First-principles data

Within RPBE//rev-vdW-DF2, the reaction Ru(CH2CHCH2)2(cod)* → Ru(cyclo[CCH2CH2CHCHCH2CH2CH])(CH2CHCH2)2* + H* on Ru(0001) precovered with 7.5 NH per nm² (1.59 nm² cell, cod: 1,5-cyclooctadiene) (remark: the layer has a lower arrangement that the search missed) is found to have an ETS relative to the gas-phase reactant of 2.77 eV.

CH3CH(CH3)OH(a) → CH3CH(CH3)O(a) + H(a) on the Mo(110) surface with a preadsorbed iodine density of 5.3 atoms/nm² (cell cross-section 1.12 nm^2) was studied in optB88-vdW//rev-vdW-DF2 (remark: the same calculation in rev-vdW-DF2 missed its lab check on clean surfaces' barriers; any barrier to entering the layer is left out), where its ETS relative to the gas-phase reactant equals -0.28 eV.